Simulation summary

| compound | system | functional | remark | result |
|---|---|---|---|---|
| amorphous mixed oxide of indium, gallium and zinc in the atomic proportions 1:1:2 | Zn atom (bonded to 4 O; 3.53 Å from the defect) at an O vacancy holding one H (charge -1; as H on metal; the missing O was bonded to 2 In and 2 Zn; nearest metals Zn at 1.6 Å, In at 1.9 Å, Zn at 2.3 Å, In at 2.8 Å and Zn at 3.5 Å) | HSE06 on r2SCAN geometries | such values missed their lab check; a learned potential made the glass; metals trap two of the electrons, and in HSE06 such forms are almost never as stable as charge +1 | ⁶⁷Zn quadrupole coupling constant (C_Q) 27.5 MHz |
| amorphous ternary oxide containing indium and zinc in a mole ratio of 1 to 2 | Zn atom (bonded to 4 O at 1.95 to 2.00 Å) (the lower in coupling of 2 such), non-defective cell, melt-quench realization 1 | DFT (r2SCAN) | such values missed their lab check; a learned potential made the glass | ⁶⁷Zn quadrupole coupling constant (C_Q) -13.4 MHz; EFG asymmetry parameter η 0.42 |
| a-InGaZnO₄ model prepared by cooling at 270 K/ps | Zn atom (bonded to 4 O at 1.90 to 2.12 Å), non-defective cell, melt-quench realization 6 | HSE06 on r2SCAN geometries | such values missed their lab check; a learned potential made the glass; the sign means little, as η is near 1 | ⁶⁷Zn quadrupole coupling constant (C_Q) 24.9 MHz |
| amorphous ternary oxide containing indium and zinc in a mole ratio of 5 to 1 | Zn atom (bonded to 4 O at 1.96 to 2.01 Å), non-defective cell, melt-quench realization 1 | r2SCAN with semicore states | such values missed their lab check; a learned potential made the glass | ⁶⁷Zn quadrupole coupling constant (C_Q) -14.3 MHz |
| amorphous mixed oxide of indium, gallium and zinc in the atomic proportions 2:1:3 | Zn atom (bonded to 4 O; to 5 O without the defect; 3.79 Å from the defect) at an O vacancy holding one H (charge -1; as H on metal; the missing O was bonded to 2 In and 1 Zn; nearest metals Zn at 1.8 Å, In at 2.1 Å, In at 2.3 Å, In at 3.3 Å and In at 3.4 Å) | LAK on r2SCAN geometries | such values missed their lab check; a learned potential made the glass; metals trap two of the electrons, and in HSE06 such forms are almost never as stable as charge +1; includes a lasting rearrangement of the glass | ⁶⁷Zn quadrupole coupling constant (C_Q) -24.7 MHz |
| amorphous Ga-Zn oxide (Ga:Zn = 1:5) | Zn atom (bonded to 4 O at 1.95 to 2.08 Å), defect-free, quenched sample 2 | DFT (r2SCAN) | such values missed their lab check; a learned potential made the glass | ⁶⁷Zn quadrupole coupling constant (C_Q) 21.1 MHz; EFG asymmetry parameter η 0.41 |
| amorphous mixed oxide of indium, gallium and zinc in the atomic proportions 1:4:1 | Zn atom (bonded to 4 O at 1.87 to 2.07 Å), non-defective cell, melt-quench realization 1 | DFT (r2SCAN) | such values missed their lab check; a learned potential made the glass | ⁶⁷Zn quadrupole coupling constant (C_Q) 26.3 MHz; EFG asymmetry parameter η 0.29 |
| amorphous ternary oxide containing gallium and zinc in a mole ratio of 1 to 1 | Zn atom (bonded to 4 O at 1.93 to 2.14 Å), non-defective cell, melt-quench realization 2 | HSE06 on r2SCAN geometries | such values missed their lab check; a learned potential made the glass | ⁶⁷Zn quadrupole coupling constant (C_Q) 24.5 MHz |
| amorphous mixed oxide of indium, gallium and zinc in the atomic proportions 5:1:6 | Zn atom (bonded to 4 O at 1.93 to 2.10 Å), non-defective cell, melt-quench realization 4 | HSE06 on r2SCAN geometries | such values missed their lab check; a learned potential made the glass | ⁶⁷Zn quadrupole coupling constant (C_Q) 19.5 MHz |
| amorphous mixed oxide of indium, gallium and zinc in the atomic proportions 5:1:3 | Zn atom (bonded to 4 O; 2.90 Å from the defect) at an O vacancy (charge +2; the missing O was bonded to 3 In; nearest metals In at 2.3 Å, In at 2.6 Å, In at 2.6 Å, Zn at 2.9 Å and In at 2.9 Å) | LAK on r2SCAN geometries | such values missed their lab check; a learned potential made the glass | ⁶⁷Zn quadrupole coupling constant (C_Q) 42.4 MHz |
| amorphous In-Ga-Zn oxide (In:Ga:Zn = 4:2:3) | Zn atom (bonded to 4 O; 3.24 Å from the defect) at interstitial H (charge -1; as a hydroxyl; nearest metals Zn at 2.5 Å, Zn at 2.5 Å, In at 2.6 Å, In at 2.9 Å and In at 3.0 Å) | DFT (r2SCAN) | such values missed their lab check; a learned potential made the glass; it may ionize in a larger cell; metals trap two of the electrons, and in HSE06 such forms are almost never as stable as charge +1 | ⁶⁷Zn quadrupole coupling constant (C_Q) -11.0 MHz; EFG asymmetry parameter η 0.60 |
| amorphous ternary oxide containing indium and zinc in a mole ratio of 1 to 3 | Zn atom (bonded to 4 O at 1.98 to 2.01 Å), non-defective cell, melt-quench realization 4 | LAK on r2SCAN geometries | such values missed their lab check; a learned potential made the glass | ⁶⁷Zn quadrupole coupling constant (C_Q) 26.7 MHz |
| amorphous mixed oxide of indium, gallium and zinc in the atomic proportions 2:1:1 | Zn atom (bonded to 4 O; 3.96 Å from the defect) at an O vacancy holding one H (charge -1; as H on metal; the missing O was bonded to 4 In; nearest metals In at 1.9 Å, In at 2.4 Å, In at 2.7 Å, In at 2.9 Å and In at 3.5 Å) | HSE06 on r2SCAN geometries | such values missed their lab check; a learned potential made the glass; it may ionize in a larger cell; metals trap two of the electrons, and in HSE06 such forms are almost never as stable as charge +1 | ⁶⁷Zn quadrupole coupling constant (C_Q) 17.8 MHz |
| amorphous ternary oxide containing gallium and zinc in a mole ratio of 2 to 1 | Zn atom (bonded to 4 O; to 5 O without the defect; 2.90 Å from the defect) at interstitial H (charge -1; as a hydroxyl; nearest metals Ga at 2.4 Å, Ga at 2.4 Å, Ga at 2.5 Å, Ga at 2.5 Å and Ga at 2.6 Å) | HSE06 on r2SCAN geometries | such values missed their lab check; a learned potential made the glass; metals trap two of the electrons, and in HSE06 such forms are almost never as stable as charge +1 | ⁶⁷Zn quadrupole coupling constant (C_Q) -16.4 MHz |
| amorphous ternary oxide containing indium and zinc in a mole ratio of 1 to 5 | Zn atom (bonded to 4 O; 3.66 Å from the defect) at an O vacancy (charge 0; the missing O was bonded to 1 In and 4 Zn; nearest metals Zn at 1.7 Å, Zn at 1.7 Å, In at 2.3 Å, Zn at 2.3 Å and Zn at 2.4 Å) | LAK on r2SCAN geometries | such values missed their lab check; a learned potential made the glass; it may ionize in a larger cell | ⁶⁷Zn quadrupole coupling constant (C_Q) -17.7 MHz |
| amorphous ternary oxide containing gallium and zinc in a mole ratio of 1 to 2 | Zn atom (bonded to 5 O; 3.57 Å from the defect) at interstitial H (charge +1; as a hydroxyl; nearest metals Zn at 2.3 Å, Zn at 2.4 Å, Ga at 2.5 Å, Zn at 2.5 Å and Zn at 2.6 Å) | LAK on r2SCAN geometries | such values missed their lab check; a learned potential made the glass; the sign means little, as η is near 1 | ⁶⁷Zn quadrupole coupling constant (C_Q) 12.0 MHz |
| amorphous ternary oxide containing indium and zinc in a mole ratio of 1 to 1 | Zn atom (bonded to 4 O; 3.34 Å from the defect) at interstitial H (charge -1; as H on metal; nearest metals Zn at 1.7 Å, In at 1.8 Å, Zn at 2.5 Å, In at 2.8 Å and Zn at 3.3 Å) | DFT (r2SCAN) | such values missed their lab check; a learned potential made the glass; usually not the lowest form at this charge | ⁶⁷Zn quadrupole coupling constant (C_Q) -17.8 MHz; EFG asymmetry parameter η 0.68 |
| amorphous mixed oxide of indium, gallium and zinc in the atomic proportions 3:1:2 | Zn atom (bonded to 4 O; 3.20 Å from the defect) at an O vacancy holding one H (charge +1; as H on metal; the missing O was bonded to 2 In, 1 Ga and 1 Zn; nearest metals Zn at 2.0 Å, In at 2.1 Å, Ga at 2.3 Å, In at 2.5 Å and Zn at 3.2 Å) | DFT (r2SCAN) | such values missed their lab check; a learned potential made the glass | ⁶⁷Zn quadrupole coupling constant (C_Q) -20.2 MHz; EFG asymmetry parameter η 0.77 |
| amorphous mixed oxide of indium, gallium and zinc in the atomic proportions 2:2:1 | Zn atom (bonded to 5 O at 1.89 to 2.37 Å), non-defective cell, melt-quench realization 7 | LAK on r2SCAN geometries | such values missed their lab check; a learned potential made the glass; the sign means little, as η is near 1 | ⁶⁷Zn quadrupole coupling constant (C_Q) -26.1 MHz |
| amorphous In-Ga-Zn oxide (In:Ga:Zn = 1:3:6) | Zn atom (bonded to 5 O at 2.02 to 2.31 Å), defect-free, quenched sample 1 | r2SCAN with semicore states | such values missed their lab check; a learned potential made the glass | ⁶⁷Zn quadrupole coupling constant (C_Q) -16.9 MHz |
| amorphous In-Ga-Zn oxide (In:Ga:Zn = 4:1:1) | Zn atom (bonded to 4 O; 3.74 Å from the defect) at an O vacancy (charge +2; the missing O was bonded to 1 In, 1 Ga and 2 Zn; nearest metals In at 2.3 Å, Zn at 2.4 Å, Zn at 2.5 Å, Ga at 3.1 Å and Zn at 3.2 Å) | DFT (r2SCAN) | such values missed their lab check; a learned potential made the glass; includes a lasting rearrangement of the glass | ⁶⁷Zn quadrupole coupling constant (C_Q) 29.0 MHz; EFG asymmetry parameter η 0.59 |
| amorphous In-Ga-Zn oxide (In:Ga:Zn = 1:1:4) | Zn atom (bonded to 4 O; 3.62 Å from the defect) at interstitial H (charge -1; as H on metal; nearest metals Zn at 1.7 Å, In at 2.0 Å, Zn at 2.4 Å, Zn at 3.1 Å and Ga at 3.3 Å) | DFT (r2SCAN) | such values missed their lab check; a learned potential made the glass; usually not the lowest form at this charge | ⁶⁷Zn quadrupole coupling constant (C_Q) 27.6 MHz; EFG asymmetry parameter η 0.41 |
| amorphous mixed oxide of indium, gallium and zinc in the atomic proportions 2:1:2 | Zn atom (bonded to 5 O; 3.54 Å from the defect) at interstitial H (charge +1; as a hydroxyl; nearest metals Ga at 2.3 Å, Ga at 2.5 Å, Zn at 2.7 Å, Ga at 3.3 Å and In at 3.3 Å) | LAK on r2SCAN geometries | such values missed their lab check; a learned potential made the glass; includes a lasting rearrangement of the glass | ⁶⁷Zn quadrupole coupling constant (C_Q) -25.2 MHz |